First-principles data

Ga₆PNAs₃Sb (Cm)
functional: DFT (LDA)
remark: doubtful: it includes the strain energy of another functional's geometry
energy of mixing from Ga6P2As3Sb and Ga6N2As3Sb in the Cm structure: -5.610 meV/atom